{"formula": "SrPdPt", "sg": "Imma", "xc": "r2SCAN", "theoretical bandgap energy [eV]": 0.00}
{"formula": "AcMn3Ga4O12", "sg": "#204", "xc": "r2SCAN+U", "mean Bader effective charge Q_B of Mn [e]": 1.82, "mean Bader effective charge Q_B of Ga [e]": 2.00, "mean Bader effective charge Q_B of Ac [e]": 2.27, "mean Bader effective charge Q_B of O [e]": -1.31}
{"formula": "Ba3MoO6", "sg": "C2/m", "xc": "GW (G0W0@r2SCAN)", "theoretical bandgap energy [eV]": 3.60}
{"formula": "Sr3MnO5", "sg": "I4/mcm", "xc": "r2SCAN+U", "m_e* (∥ ab) [m_e]": 49, "electron mass parallel to the c-axis [m_e]": 32}
{"formula": "Ba4Ag3Te", "sg": "#6", "xc": "r2SCAN", "mean Bader basin volume V_Bader of Ba [Å3]": 33.1, "mean Bader basin volume V_Bader of Ag [Å3]": 39.9, "mean Bader basin volume V_Bader of Te [Å3]": 49.0}
{"formula": "Au2Al", "sg": "Pnma", "xc": "r2SCAN", "ΔH_f [eV atom⁻¹]": -0.32, "measured": "Au2Al (γ): formation enthalpy -104.7 kJ/mol"}
{"formula": "UGeMoO6", "sg": "#102", "xc": "r2SCAN+U", "magnetic moment [μ_B/atom]": 0.44}
{"formula": "Li2Co(CO3)(SO4)", "sg": "#11", "xc": "r2SCAN+U", "magnitude of the S quadrupole coupling constant [MHz]": 0.681, "highest NQR transition frequency for S [MHz]": 0.341}
{"formula": "C3H10Cl2N2Pd", "sg": "#57", "xc": "r2SCAN+rVV10 shifted to the HSE06 gap", "absorption threshold for vertical transitions at α = 1 μm⁻¹ [eV]": 4.46, "theoretical energy difference ΔE (absorption onset minus band gap) [eV]": 1.18, "absorption threshold for vertical transitions at α = 10 μm⁻¹ [eV]": 5.49, "absorption coefficient at 589 nm from direct transitions [per μm]": 0.00, "limiting efficiency of a 0.5-micrometre-thick solar cell based on the direct absorption spectrum [%]": 0.0}
{"formula": "Rb3MnH5", "sg": "#140", "xc": "r2SCAN", "m_e* (∥ ab) [m_e]": 4.6, "electron mass parallel to the c-axis [m_e]": 3.7}
{"formula": "Rb2Na2TeSe", "sg": "P4mm", "xc": "r2SCAN+rVV10 shifted to the HSE06 gap", "refractive index perpendicular to the c axis at 589 nm": 2.09, "index of refraction along c at a wavelength of 589 nm": 2.12}
{"formula": "Pt3AgZn4", "sg": "Pmmm", "xc": "r2SCAN", "CIELAB lightness L*": 82, "color coordinate a*": 1, "CIELAB b*": 9, "C*": 9}
{"formula": "Ti6AlSb", "sg": "#38", "xc": "r2SCAN", "ΔH_f [eV atom⁻¹]": -0.35}
{"formula": "PrPt3B", "sg": "#99", "xc": "r2SCAN", "bulk modulus K [GPa]": 183}
{"formula": "Ba2MgPt4Ge3", "sg": "P-4m2", "xc": "r2SCAN", "per-atom electron population of the occupied Ge(4p) states": 3.1, "band center ε_4p − E_F of occupied Ge states [eV]": -3.44}
{"formula": "ordered CaRhGe0.5Si0.5", "sg": "#99", "xc": "r2SCAN", "shear modulus G [GPa]": 49.5, "elastic modulus (E) [GPa]": 122, "ν": 0.23, "theoretical density [g/cm³]": 5.39, "inverse volume compressibility [GPa]": 69.5, "universal anisotropy": 0.96}